Calculated properties

## GeP, sheet
PBEsol results
electron band mass: 0.26 m0

## SnGeSb4Se8, sheet
r2SCAN results
electron band mass: 0.13 m0